First-principles data

ScZrFe$_{2}$Si$_{2}$C (Cm) / r²SCAN / elastic constant C$_{44}$ 130 GPa / elastic constant C$_{55}$ 92.1 GPa / elastic constant C$_{66}$ 87.9 GPa / elastic constant C$_{15}$ 19.1 GPa / elastic constant C$_{25}$ 4.6 GPa / elastic constant C$_{35}$ -17.9 GPa
ScCrNi$_{4}$ intermetallic (F$\bar{4}$3m) / r²SCAN / mean Sc Bader volume 10.2 Å3 / mean Cr Bader volume 12.8 Å3 / mean Ni Bader volume 13.4 Å3
Li4SrCaSi2O8 (Pbcm) / r²SCAN / shortest Si–O distance 1.63 angstrom / shortest Li–O distance 1.89 angstrom / shortest Ca–O distance 2.35 angstrom / shortest Sr–O distance 2.49 angstrom
YAgSe2 (P3m1) / r2SCAN+rVV10 / bulk-to-shear modulus ratio 5.41 / longitudinal sound velocity 3.64 km s⁻¹ / sound velocity v$_{T}$ (shear mode) 1.40 km s⁻¹ / average elastic wave velocity v$_{m}$ 1.59 km s⁻¹ / Debye temperature (Θ$_{D}$) 160 K / lower limit of lattice thermal conductivity 0.41 W m⁻¹ K⁻¹
potassium gadolinium telluride (KGdTe$_{4}$) (P4/nbm) / r2SCAN+rVV10 / effective mass of electrons in the (001) plane 0.51 m_e / c-axis electron effective mass 9.0 m_e
rubidium tin arsenide (RbSnAs) (P3m1) / r2SCAN+rVV10 / atomic volume 33.1 Å³/atom
sodium lithium vanadium chloride (Na$_{2}$LiVCl$_{6}$) (R3) / r2SCAN+U / N$_{V}$ (300 K) 6.7e+20 cm^-3 / separation of the two highest valence bands in the VBM spin channel 0.01 eV / ΔE to VB top of opposite spin 0.90 eV
Y2AuGe3 (Fmmm) / r²SCAN / interband ε$_{2}$ at 3 eV 13 / interband ε$_{2}$ at 5 eV 7.6
MgCoSn$_{2}$V$_{3}$(PO$_{4}$)$_{6}$ (P1) / r2SCAN+U / principal component of the electric field gradient at the magnesium site -2.00 ×10²¹ V/m² / asymmetry parameter of the electric field gradient at Mg 0.41 / Mg quadrupolar coupling constant C$_{Q}$ (absolute value) 9.61 MHz / highest pure quadrupole resonance frequency of magnesium 2.80 MHz / principal component of the electric field gradient at the cobalt site 9.01 ×10²¹ V/m² / asymmetry parameter of the electric field gradient at Co 0.37
Fe3In2S2 (R-3m) / r²SCAN / shortest Fe–S distance 2.24 angstrom / shortest Fe–In distance 2.70 angstrom
Sr$_{4}$Pd$_{2}$Au intermetallic (Cm) / r²SCAN (remark: metallic, and in good metals electrons carry most of the heat) / bulk-to-shear modulus ratio 2.05 / longitudinal sound velocity 3.10 km s⁻¹ / sound velocity v$_{T}$ (shear mode) 1.69 km s⁻¹ / average elastic wave velocity v$_{m}$ 1.88 km s⁻¹ / Debye temperature (Θ$_{D}$) 177 K / lower limit of lattice thermal conductivity 0.36 W m⁻¹ K⁻¹
Ba$_{2}$As$_{2}$Se$_{5}$ (P2$_{1}$) / r2SCAN+rVV10 / Se 4p-band center vs. VBM (occupied states) -2.05 eV
CsAgH$_{2}$Cl$_{4}$ (I222) / r2SCAN+rVV10 shifted to the HSE06 gap / refractive index along the a axis at 589 nm 1.76 / refractive index along the b axis at 589 nm 1.71 / refractive index at 589 nm for light polarized along c 1.65
Zr$_{2}$NiCu$_{3}$Al$_{2}$ intermetallic (P3m1) / r²SCAN / enthalpy of formation -0.46 eV per atom
BaMg$_{2}$(BO$_{3}$)$_{2}$ (P$\bar{1}$) / r²SCAN / avg. Bader charge (Ba) 1.66 e / avg. Bader charge (Mg) 1.75 e / avg. Bader charge (B) 2.41 e / avg. Bader charge (O) -1.66 e
Ba$_{7}$RhAu$_{4}$ intermetallic (Cm) / r²SCAN / avg. Bader charge (Ba) 1.09 e / avg. Bader charge (Rh) -1.74 e / avg. Bader charge (Au) -1.48 e